Simulation summary

According to rVV10, monoclinic Ta₄Se₃S₅ in Cm has a theoretical band-gap energy of 0.00 eV. According to HSE06 hybrid DFT, zinc-site magnesium (Mg_Zn) in tetragonal AlZn in P4/mmm (1 in 16) has a substitution energy E_sub of -0.04 eV.